DFT results

formula & symmetry & case & functional & formation energy with the Fermi level at midgap [eV] \\
\hline
orthorhombic rubidium tetracyanoplatinate & Imma, No. 74 & N-site O (O_N), Wyckoff 8i, x = 0.22, y = 0.25, z = 0.97, at equilibrium with the decomposition phases & r²SCAN with HSE06 band edges & 1.52 \\